BiSc2O2 (space group I4/mmm), (001) surface by r2SCAN+rVV10 -> γ_surf 1.02 J/m2
LaCoN3 (space group P21/c, no. 14), temperature: 300 by DFT-HSE06 (remark: without scattering by spins) -> HSE06 BTE lattice thermal conductivity κ_L in the best-conducting direction at 300 K 4.14 W/mK, isotropic average of κ_l at 300 K in the absence of isotopic disorder (HSE06 Boltzmann transport calculation) 2.83 W/mK, HSE06 lattice thermal conductivity in the a direction at 300 K from the phonon BTE 4.13 W/mK, BTE-calculated LTC along the b axis at 300 K using HSE06 2.18 W/mK, κ_L along c at 300 K (HSE06, phonon BTE) 2.22 W/mK
Ag2MgGeO4 (space group I-4, no. 82) by DFT-r2SCAN -> ε_s 9.7
Cu5O2(AsO4)2 (space group P-1) by Boltzmann equation in r2SCAN+U -> off-diagonal share of the phonon thermal conductivity at 300 K in an r2SCAN+U BTE calculation 17.00 %, mean phonon Γ/ω at 300 K (r2SCAN+U BTE) 3.90 %
Ti3SnO8 (space group Immm) by DFT-HSE06 -> calculated energy gap 3.39 eV
BaZrN2 (space group P4/nmm, no. 129) by PBEsol, with HSE06's band energies -> share of electron resistivity from LA and TA phonon scattering (nearest 5%) 10 %, momentum relaxation time τ_m of electrons 16 fs, electron mobility μ_e along the most favorable axis, from full electron–phonon matrix elements 140 cm² V⁻¹ s⁻¹, absolute value of the Seebeck coefficient S at n = 10¹⁸ cm⁻³ (n-type, same model) 420 μV K⁻¹, electron density-of-states effective mass (HSE06) 0.94 m0, acoustic-phonon contribution to the hole resistivity, to the nearest 5% 5 %
(0001) AlSiSe3 surface (space group P-31m, no. 162) by DFT-r2SCAN -> γ_surf 0.03 J/m2
Mg4Mo2O9 (space group C2/c, no. 15) by DFT-HSE06 -> calculated smallest direct gap 1.92 eV, calculated electronic band gap E_g with SOC included 1.84 eV, D_calc 4.53 g/cm^3